| Formula | Space group | Case | Theory | Remark | Formation energy E_f [eV] |
|---|---|---|---|---|---|
| Sc2Ga2GeO8 | C2/m | neutral point defect Sc_i, 26-atom cell, from the pure elements | DFT (LDA) | doubtful: it includes the strain energy of another functional's geometry | -1.94 |